Simulation summary

When Cl–H bond scission in adsorbed HCl to give adatoms on carbon-precovered Mo(110) (5.3 C atoms/nm²) (slab area 1.12 × 10⁻¹⁴ cm² per cell) is calculated with harmonic transition-state theory on rev-vdW-DF2 (remark: this method missed its lab check on clean surfaces' barriers; the layer has a lower arrangement that the search missed; any barrier to entering the layer is left out; the saddle is mainly another motion than the bond's breaking), the base-10 logarithm of the reaction probability per incident gas molecule at 300 °C, if not blocked by the layer is 0.0. When the reaction Ru(EtCp)(dmpd)* → Ru(dmpd)* + (EtCp)* on Ru(0001) precovered with 3.8 NH per nm² (1.59 nm² cell, dmpd: 2,4-dimethylpentadienyl) is calculated with harmonic transition-state theory on r2SCAN+rVV10//rev-vdW-DF2 (remark: the same calculation in rev-vdW-DF2 missed its lab check on clean surfaces' barriers; any barrier to entering the layer is left out; the saddle is mainly another motion than the bond's breaking; may be too fast, as any rise to the separated fragments isn't counted), the base-10 logarithm of the reaction probability per incident gas molecule at 300 °C, if not blocked by the layer is -3.9. We ran harmonic transition-state theory on RPBE//rev-vdW-DF2 on the reaction Rh(acac)(cod)* → Rh(cod)* + acac* on Rh(111) precovered with 3.8 NH per nm² (1.57 nm² cell, acac: acetylacetonate, cod: 1,5-cyclooctadiene) (remark: any barrier to entering the layer is left out; DFT didn't follow the whole path; may be too fast, as any rise to the separated fragments isn't counted) and found that its base-10 logarithm of the reaction probability per incident gas molecule at 300 °C, if not blocked by the layer is -22.2. We ran harmonic transition-state theory on optB88-vdW//rev-vdW-DF2 on the reaction SiH3OC(CH3)(CHC(CH3)(O))* → acac* + SiH3* on Ir(211) (acac: acetylacetonate) (remark: the same calculation in rev-vdW-DF2 missed its lab check on barriers; the path may rise further; the barrier may be far too high, as the path may not begin at the reactant's lowest pose; it probably has a faster way to split; only an estimate, as no saddle converged; a reactant or product has no intact minimum; further bonds break past the saddle) and found that its log10 of the reaction probability per incident gas molecule at 300 °C is 0.0. When the reaction Cu(iPr-amd)* → Cu(CH3CH(CH2)NC(CH3)NCH(CH3)CH3)* + H* on Al-terminated θ-CuAl2(001) precovered with 21.9 Cu per nm² (1.83 nm² cell, iPr-amd: N,N'-diisopropylacetamidinate) is calculated with harmonic transition-state theory on optB88-vdW//rev-vdW-DF2 (remark: the same calculation in rev-vdW-DF2 missed its lab check on clean surfaces' barriers; the surface itself rearranges; counts from the reactant's rearranged layer; the top may be too high, as its layer is in a higher form than the reactant's; the layer is metastable; may be too fast, as any rise to the separated fragments isn't counted), the log10 of the reaction probability per incident gas molecule at 300 °C is 0.0.